Simulation summary

DFT (r2SCAN) predicts that K2Pt2B in I4cm has a width of the transparency window above the lowest plasmon of 0.05 eV, a photon-energy span of the hyperbolic band of 0.17 eV, a CIELAB chroma of 8, a lightness in CIE L*a*b* colour space of 49, an a* (redness/greenness) of 4 and a b* color value (+ yellow, − blue) of -7.